Computed values

- PtAu (Pm-3m): DFT-PBEsol DOS near E_F (about ±0.2 eV) 0.762 states/eV per atom, mean Fermi velocity ⟨v_F⟩ 4.476 10⁵ m/s
- PdPt₅ (C2/m), at 7.5 GPa: SG4 DOS near E_F (about ±0.2 eV) 1.688 states/eV per atom
- Sr₂Si₃ (Cmcm): r²SCAN-L DOS near E_F (about ±0.2 eV) 0.490 states/eV per atom
- Ti₂MoN₃ (Immm): DFT (r2SCAN) DOS near E_F (about ±0.2 eV) 0.416 states/eV per atom